crystal	functional	Hirshfeld charge on Cr in the product [e]
the gas-phase addition CrO2Cl2 + H2O → CrO(OH)2Cl2	ωB97X-D3(BJ)	0.72